* trigonal tin sesquiselenide (P-3m1, #164): r²SCAN ρph(300 K) along the best-conducting direction (r2SCAN) 104.51 μΩ cm, r2SCAN electrical resistivity anisotropy ratio (max/min) 1.72, r2SCAN electron-phonon resistivity at 77 K in the Ziman approximation 26.15 μΩ cm, phonon-limited temperature coefficient of resistivity α (r2SCAN, 300 K) 0.342 % per K, r2SCAN Drude scattering time τ at 300 K 6.0 fs, r2SCAN plasma frequency 2.59 eV
* orthorhombic tungsten nickel boride WNiB2 (Pnma, #62): r²SCAN ρph(300 K) along the best-conducting direction (r2SCAN) 21.84 μΩ cm, r2SCAN electrical resistivity anisotropy ratio (max/min) 1.43, r2SCAN electron-phonon resistivity at 77 K in the Ziman approximation 3.57 μΩ cm, phonon-limited temperature coefficient of resistivity α (r2SCAN, 300 K) 0.400 % per K, r2SCAN Drude scattering time τ at 300 K 17.2 fs, r2SCAN plasma frequency 3.36 eV
* LiSc3S4 (Cmmm): r²SCAN ρph(300 K) along the best-conducting direction (r2SCAN) 27.63 μΩ cm, r2SCAN electrical resistivity anisotropy ratio (max/min) 1.25, r2SCAN electron-phonon resistivity at 77 K in the Ziman approximation 3.83 μΩ cm, phonon-limited temperature coefficient of resistivity α (r2SCAN, 300 K) 0.377 % per K, r2SCAN Drude scattering time τ at 300 K 8.4 fs, r2SCAN plasma frequency 4.36 eV
* A15 Nb3Ir: r²SCAN ρph(300 K) along the best-conducting direction (r2SCAN) 30.10 μΩ cm, r2SCAN electrical resistivity anisotropy ratio (max/min) 1.00, r2SCAN electron-phonon resistivity at 77 K in the Ziman approximation 4.28 μΩ cm, phonon-limited temperature coefficient of resistivity α (r2SCAN, 300 K) 0.366 % per K, r2SCAN Drude scattering time τ at 300 K 9.4 fs, r2SCAN plasma frequency 4.15 eV